DFT results

| compound | symmetry | system | method | remark | result |
|---|---|---|---|---|---|
| CaAgI3 | R-3 | (2-1-13) surface | DFT (r2SCAN) | - | E_surf 0.12 J m⁻² |
| triclinic Ca2V5O14 | #1 | - | r²SCAN+U | the magnetic order is undecided | magnetic moment per atom 0.05 μ_B/atom |
| Sc3HfN4 | Cmmm | - | DFT (r2SCAN) | - | average volume per atom 11.4 A^3/atom |
| trigonal SbAsTe2S | #156 | - | r²SCAN+rVV10 | - | shear modulus G 19 GPa; Young's modulus E 48 GPa |
| NaCaGa3P4 | P2221 | - | DFT (r2SCAN) | - | average volume per atom 20.6 A^3/atom |
| trigonal HgW2Se4 | #164 | - | r²SCAN+rVV10 | - | density ρ 9.63 g/cm^3; energy relative to competing phases 14 meV per atom; cohesive energy per atom 4.54 eV/atom |
| rhombohedral LiTaI6 | #148 | temperature: 900, bands: hse06, carriers: holes, doping: 19 | phonons at Γ and the response to a field (r²SCAN+rVV10) | - | static dielectric constant used in AMSET 25.3; effective PO phonon energy ħω_PO 21 meV |
| cubic ZrPtSi | #216 | carriers: holes | a model fitted to full electron-phonon transport (PBEsol, on bands fitted to HSE06's, with spin-orbit coupling) | - | maximum p-type power factor (direction-averaged, from a model fitted to full matrix elements) 24 μW/(cm K²) |